Simulation summary

[PET-OMAD-S (machine-learned potential)] Ir2Hg5 (C2/m): lowest zone-centre optic mode frequency (negative when imaginary) = 38.29 cm-1
[GW (G0W0 from HSE06)] NaAgF2 (P2_1/m, monoclinic), +2% uniaxial deformation along [100]: calculated smallest direct gap = 4.640 eV
[r2SCAN+SOC] Ca2AuZn3 (Cm): mean density of states in a window of roughly ±0.2 eV centred on EF = 0.531 states/eV per atom
[PBEsol] K3MgZnBiO6 (C2, monoclinic): bulk modulus = 90 GPa
[PET-OMAD-S (machine-learned potential)] Pb2Si2CGe3 (Cm): formation energy from the elements = 0.44 eV atom⁻¹
[r2SCAN] Pb2O3 (P21/c), +3% uniaxial strain along [100], other dimensions held: average nearest-neighbor distance = 2.192 Å, min. Pb–1NN distance = 2.133 Å, maximum first-shell Pb–neighbour separation r_max = 3.166 Å
[r2SCAN+D3(BJ)] W2NbC2Si (Cm, monoclinic): mean density of states in a window of roughly ±0.2 eV centred on EF = 0.494 states/eV per atom
[PBEsol] Mg2SnGeP4 (I-4, tetragonal): harmonic mean of the directional hole effective masses = 0.293 m_e